First-principles data

rev-vdW-DF2 predicts that SiH2Cl2 on Rh(100) (remark: some starts fell apart, so it may be short-lived) has a nearest-neighbour Cl_ads–Rh_surf distance of 2.60 Å, an intramolecular Cl–Si bond length of the adsorbed species of 2.08 Å and an intramolecular Si–H bond length of the adsorbed species of 1.49 Å.